Simulation summary

* a 6-atom Mo cluster on fluorinated α-Al2O3(0001), with 15.3 bridging F per nm², lowest form found, unreacted with the surface: r2SCAN+rVV10 (remark: this method missed its lab check) binding energy per atom against isolated adatoms (positive if bound) 2.51 eV, energy per atom relative to the bulk metal 3.33 eV, binding energy per atom against free atoms (positive if bound) 2.66 eV, energy to split into adsorbed clusters of 4 and 2 atoms 5.07 eV, energy to split into adsorbed clusters of 3 and 3 atoms 6.87 eV
* Ti(OiPr)4 adsorbed on hydroxylated monoclinic HfO2(-111), with 2.3 terminal OH, 2.3 bridging OH and 2.3 H2O per nm², intact molecule, surface coverage 0.57 nm^-2: rev-vdW-DF2//r2SCAN+rVV10 (remark: not checked against measurements; a bond of the surface opens) adsorption energy (negative if bound) -1.88 eV
* non-crystalline InGaZnO₄ formed by cooling at 270 kelvin per picosecond, O atom (bonded to 1 In, 1 Ga and 1 Zn at 1.86 to 2.04 Å), pristine, quenched model 5: r2SCAN with semicore states (remark: such values missed their lab check; a learned potential made the glass) quadrupole coupling C_Q of ¹⁷O 4.48 MHz
* bare TiN(100), tricarbonyl(1,3-cyclohexadiene)ruthenium adsorbed, 1.16 nm² cell: optB88-vdW//r2SCAN+rVV10 (remark: not checked against measurements) molecular adsorption energy (negative if bound) -1.34 eV